Calculated properties

YGe3 [Cmcm] / r²SCAN / atomic volume 20.7 Å³/atom
ScTbTe [P4/nmm, no. 129] / PBEsol / atomic volume 24.2 Å³/atom